Simulation summary

| Crystal | Space group | Method | Total magnetic moment per atom [Bohr magnetons per atom] |
|---|---|---|---|
| trigonal Mo3Ba6O14 | P3 | r²SCANh | 0.0 |